In the lab, unstrained CdSnO3 (perovskite) shows a band gap of 3.0 eV. According to DD-r2SCANH, CdSnO3 (cadmium tin oxide) in R-3c, #167 (+2% equibiaxial strain in (0001), other strain components zero) has a theoretical band gap of 2.54 eV.